{"compound": "trigonal barium osmium iron oxide (BaOsFeO6)", "space_group": "P312, #149", "system": "neutral fluorine in an interstitial position (F_{i}), supercell of 27 atoms", "method": "r2SCAN", "remark": "doubtful", "max. displacement of host atoms [angstrom]": 0.877}
{"compound": "trigonal hafnium titanium vanadium sulfide (Hf2TiV2S10)", "space_group": "P-3m1, #164", "system": "iron atom occupying a vanadium lattice site (Fe_{V}), site fraction 1/6", "method": "r2SCAN+rVV10", "M_tot per cell [μB]": 9, "maximum local spin moment [μB]": 3.317}
{"compound": "PtNb2S6", "system": "neutral S vacancy (site 1 of 3) in a sheet, 27-atom cell", "method": "WC", "work function [eV]": 5.50}
{"compound": "trigonal Al6AsN5", "space_group": "P31m, #157", "method": "PBE0", "median optical excitation energy [eV]": 8.978}
{"compound": "trigonal Pb2SnS2Te", "space_group": "P-3m1, #164", "method": "SCAN+rVV10", "remark": "doubtful: it includes the strain energy of another functional's geometry", "enthalpy of formation [eV/atom]": -0.45}
{"compound": "delta-Pd2Al3", "system": "tungsten atom occupying an aluminum lattice site (WAl) (6-fold site), doped with 5.56% tungsten", "method": "HISS", "N(E) within ~0.4 eV of EF [states/eV per atom]": 0.264}
{"compound": "rhombohedral Mg-Rh-Zn compound MgRh4Zn3", "space_group": "R-3m, #166", "method": "PET-MAD-S 1.6 (machine-learned potential)", "remark": "without LO-TO splitting", "top zone-centre optical mode [cm⁻¹]": 319}
{"compound": "monoclinic Rb-Cd-Zn-Sn compound Rb4CdZnSn2", "space_group": "C2/m, #12", "system": "silver atom occupying a zinc lattice site (AgZn), site fraction 1/4", "method": "HSE06", "remark": "doubtful: the moment doesn't fit the electron count, so bands are partly filled on this k-mesh", "calculated largest gap near EF [eV]": 0.391, "calculated energy separation between the highest filled and lowest empty states [eV]": 0.000, "M_tot per cell [μB]": 0.777, "maximum local spin moment [μB]": 0.139}
{"compound": "monoclinic Fe-Ir compound FeIr2", "space_group": "P21/m, #11", "method": "PBEsol+DMFT", "max. long-lived d moment (PM state) [μB]": 1.108, "largest equal-time local magnetic moment of any d shell [μB]": 2.128}
{"compound": "In3SnBi", "space_group": "P21/m", "method": "SevenNet-l3i5 (machine-learned potential)", "remark": "without LO-TO splitting", "top zone-centre optical mode [cm⁻¹]": 106}
{"compound": "rhombohedral Ba2BiTaO6", "system": "molybdenum atom occupying a bismuth lattice site (MoBi), site fraction 1/4", "method": "r2SCAN", "M_tot per cell [μB]": 3}
{"compound": "Rh2PdSn", "space_group": "I4/mmm", "system": "(100) surface, 6.1 Å film", "method": "r2SCAN+rVV10", "calculated band gap Eg [eV]": 0.00}